Computed values

Q: What does HSE06 give for La on Al's site next to interstitial Cu in α-Al2O3 in R-3c (charge +3, spin 1, about C1 symmetry, nucleus: Al with 6 O at 1.80 to 1.98 Å and 1 Cu at 2.27 Å, 2.27 Å from the atom with the most spin) (remark: the isotropic part lacks core polarization)?
A: The ²⁷Al principal hyperfine constant A_ii (smallest in magnitude) is -4.80 MHz, the aluminum-27 A-tensor principal value ranked second by magnitude is -6.64 MHz and the largest-magnitude principal component of A(²⁷Al) is -6.72 MHz.